DFT results

compound; symmetry; system; method; remark; length of the most stretched Ta–Ta bond at 22.5% tensile strain [Å]; length of the most stretched Ta–Ta bond at 25% tensile strain [Å]; length of the most stretched Ta–Ta bond at 27.5% tensile strain [Å]; length of the most stretched Ta–Ta bond at 30% tensile strain [Å]; length of the most stretched Ta–Ta bond at 32.5% tensile strain [Å]; length of the most stretched Ta–Ta bond at 35% tensile strain [Å]
cubic Ta; Im-3m, cubic; under uniaxial tension along [111], all other stress components relaxed; r2SCAN; "the structure may change to another form before the highest stress; past the first instability in r2SCAN"; 3.504; 3.576; 3.647; 3.719; 3.790; 3.862